[MS-PBEl] CaAg₂GeSSe₃ in P1, triclinic (remark: doubtful: it includes the strain energy of another functional's geometry): heat of formation = -0.60 eV atom⁻¹
[PBEsol] Mn₆PdPt₃Ni₄ in P1, triclinic (remark: not the ground state): heat of formation = -0.01 eV atom⁻¹
[HSE06] CaPd2Sn2 in I4/mmm (remark: doubtful: it includes the strain energy of another functional's geometry): heat of formation = -0.74 eV atom⁻¹
[RPA@r²SCAN] SrCa₂N₂ in P3̄m1, trigonal: heat of formation = -0.72 eV atom⁻¹
[TM] TiAg2Al4 in R-3m (remark: doubtful: it includes the strain energy of another functional's geometry): heat of formation = -0.08 eV atom⁻¹
[MACE-MPA-0 (machine-learned potential)] Ru₃IrCo₃ in R3m, rhombohedral: heat of formation = 0.15 eV atom⁻¹
[r²SCAN] YAlO₃ in R3̄c, rhombohedral: heat of formation = -3.68 eV atom⁻¹; vs experimental value: YAlO3 (perovskite, Pnma): formation enthalpy -1813.4 kJ/mol, or -3.7589 eV/atom (298 K)
[PET-OMat-S (machine-learned potential)] MnRhNiAl in Pmmm, orthorhombic: heat of formation = -0.52 eV atom⁻¹
[r²SCAN] MgV₂O₅ in Cmcm, orthorhombic: heat of formation = -2.77 eV atom⁻¹
[HSE06] In₄AlP₃SbAs in Cm, monoclinic, P1 site ordering, fraction of unlike pairs = 67%: heat of formation = -0.34 eV atom⁻¹
[r²SCAN-L] MoCuO₄ in Cmmm, orthorhombic (remark: doubtful: it includes the strain energy of another functional's geometry): heat of formation = -1.54 eV atom⁻¹; vs experimental value: MoCuO4 (P-1): formation enthalpy -225 kcal/mol (298 K)
[MACE-MPA-0 (machine-learned potential)] Ag₂O in Pnma, orthorhombic: heat of formation = -0.05 eV atom⁻¹; vs experimental value: Ag2O (cubic, Pn-3m): formation enthalpy -31 kJ/mol (298 K)
[SCAN] TlIrS2 in P63/mmc: heat of formation = -0.42 eV atom⁻¹
[TPSS] Hg₂Zn₆S₇Se in P3m1, trigonal (remark: doubtful: it includes the strain energy of another functional's geometry): heat of formation = -0.57 eV atom⁻¹
[HSE06] Hf3S5Te in P3m1 (remark: doubtful: it includes the strain energy of another functional's geometry): heat of formation = -1.60 eV atom⁻¹
[MACE-MPA-0 (machine-learned potential)] SrCu₂SiTe₄ in I222, orthorhombic: heat of formation = -0.44 eV atom⁻¹